DFT results

An N atom (in C12H29N3Ta; bonded to 2 C and Ta; one of 2 alike) of reacted Ta(NtBu)(NEt2)3 (split into C12H29N3Ta (on Si) and C4H10N (on Si)) on bare (100)-oriented silicon surface with asymmetric dimers in a primitive (2×2) pattern (surface coverage 0.42 nm⁻²) was studied in r2SCAN ΔSCF on r2SCAN+rVV10 geometries (remark: not checked against measurements; other products may be lower), where its N 1s core-electron binding-energy shift compared with N bonded to 2 C and Ta in isolated gas-phase Ta(NtBu)(NEt2)3 equals 0.83 eV, its initial-state part of the N 1s shift (relative to N bonded to 2 C and Ta in gaseous Ta(NtBu)(NEt2)3) equals 2.38 eV and its final-state (screening) part of the N 1s shift (relative to N bonded to 2 C and Ta in gaseous Ta(NtBu)(NEt2)3) equals -1.55 eV.

An N atom (in C6H19N3OTa; bonded to 2 C and Ta, and to Hf of the surface) of the adsorbed product of the step O-Ta(NMe2)4* + H2O → O-Ta(NMe2)3(OH)* + HNMe2 (earlier: Ta(NMe2)5 binds at O-H and loses NMe2 as HNMe2) on hydroxyl-covered monoclinic HfO2(-111) with OH densities of 2.3 nm⁻² (terminal) and 2.3 nm⁻² (bridging) (surface coverage 0.76 nm⁻²) was studied in PBEsol ΔSCF on r2SCAN+rVV10 geometries (remark: not checked against measurements; the product may have lower forms), where its nitrogen 1s core-level binding-energy shift relative to N bonded to 2 C and Ta in gaseous Ta[N(CH3)2]5, mean of 5 atoms of this kind equals 0.32 eV.

An N atom (in C12H31GaN3; bonded to H, 2 C and Ga; donating an H bond to O) of reacted Ga(NEt2)3 (turned into C12H31GaN3 (with H from the slab, on O)) on (101) face of alpha-cristobalite SiO2 carrying 4.9 hydroxyls per square nanometre as single silanols (surface coverage 0.61 nm⁻²) was studied in PBEsol ΔSCF on r2SCAN+rVV10 geometries (remark: not checked against measurements; other products may be lower), where its core-level N 1s binding-energy shift (relative to N bonded to 2 C and Ga in gaseous Ga(NEt2)3) equals 2.57 eV.

Within r2SCAN ΔSCF, an Al atom occupying a Ga lattice site paired with an In atom occupying a Ga lattice site in wurtzite gallium nitride (charge 0, atom: N with 1 Al at 1.87 Å, 2 Ga at 1.93 to 1.94 Å and 1 In at 2.11 Å, 1.9 Å from the defect) (remark: such values missed their lab check) is found to have an E_B(N 1s) − E_B(N 1s, perfect crystal) of -0.25 eV, an initial-state contribution to the N 1s core-level shift relative to the perfect crystal of -0.33 eV and a final-state contribution to the N 1s core-level shift relative to the perfect crystal of 0.08 eV.

An N atom (in C2H8N, which has no bond to the surface; bonded to 2 H and 2 C; donating 2 H bonds to O) of reacted HNMe2 (turned into C2H8N (with H from the slab, with no bond to the surface)) on AlN(0001) surface with 3/4 of the topmost Al atoms terminated by OH and the remaining 1/4 by H2O (surface coverage 1.00 nm⁻²) was studied in PBEsol ΔSCF on r2SCAN+rVV10 geometries (remark: not checked against measurements; the slab has an unscreened polarization field; the surface is metastable, as it has a lower form; other products may be lower), where its N 1s CLS vs. N bonded to H and 2 C in gas-phase HNMe2 equals 1.36 eV.

An N atom (in C4H12N2Sb; bonded to 2 C and Sb; accepting an H bond from O; one of 2 alike) of the adsorbed product of the step O-H* + Sb(NMe2)3 → O-Sb(NMe2)2* + HNMe2 on surface-hydroxylated (0001) α-Al2O3 (areal density of bridging OH = 15.3 nm⁻²) (surface coverage 0.73 nm⁻²) was studied in HSE06 ΔSCF on r2SCAN+rVV10 geometries (remark: not checked against measurements; the product may have lower forms; less sure, as electrons probably drifted into a level that the hole pulls down), where its core-level N 1s binding-energy shift (relative to N bonded to 2 C and Sb in gaseous Sb(NMe2)3) equals -0.77 eV.

Within PBEsol ΔSCF on r2SCAN+rVV10 geometries, an N atom (bonded to 2 C and Zr, and to Si of the surface; one of 3 alike) of intact adsorbed ZrCp(NMe2)3 on bare (0001) β-Si3N4 (surface coverage 0.67 nm⁻²) (remark: not checked against measurements; the surface is metastable, as it has a lower form; partly dissociated, with a bond stretched by over 18%) is found to have a N 1s core-level shift (CLS) vs. gas-phase CpZr(NMe2)3 N bonded to 2 C and Zr, mean of 3 alike atoms of 1.78 eV.

An N atom (bonded to 3 Si at 1.66 to 1.85 Å; 1.7 Å from the defect's centre; 3.6 Å into the amorphous Si3N4 from the interface at the N face (000-1) of Al0.25Ga0.75N) at a Si dangling bond (backed by three N) (charge +1; 4.9 Å into the amorphous Si3N4 from the interface at the N face (000-1) of Al0.25Ga0.75N) in a stack of Si3N4/Al0.25Ga0.75N structure with polar interfaces was studied in r2SCAN ΔSCF on HSE06 geometries (remark: atoms' shifts narrowly missed their lab check; one small model of the interface; includes this model's interface dipole), where its ΔBE(N 1s) vs. the interior average of defect-free Al0.25Ga0.75N equals 1.23 eV.

Within r2SCAN ΔSCF on HSE06 geometries, an N atom (bonded to 1 H at 1.02 Å and 2 Si at 1.77 to 1.79 Å; bonded to the added H; 0.4 Å into the Si from the interface) at interstitial H (charge +1; 0.4 Å into the amorphous Si3N4 from the interface) in a stack of Si3N4/Si(001) (remark: atoms' shifts narrowly missed their lab check; one small model of the interface; a bond of the stack has broken) is found to have a N 1s chemical shift relative to the same atom in the absence of the defect of 0.68 eV.